Calculations on ZnIn2GeO6 (space group R3) with MACE-MPA-0+D3(BJ) (machine-learned potential) (remark: without LO-TO splitting) yield a highest optical phonon frequency at Γ of 618 cm⁻¹.